Computed values

- cubic CoPSe (space group #198): HSEsol calculated band gap E$_g$ 1.60 eV
- hexagonal CaPt$_2$ (space group #194), (10-10) surface, d$_{slab}$ = 4.6 Å: HSE06 hybrid DFT calculated band gap E$_g$ 0.00 eV
- orthorhombic La$_4$Y$_2$Sn$_3$N$_2$ (space group #44): DFT (PBEsol) calculated band gap E$_g$ 0.00 eV
- tetragonal NiAl$_4$ (space group #139), (110) surface, d$_{slab}$ = 3.9 Å: DFT (PBEsol) calculated band gap E$_g$ 0.00 eV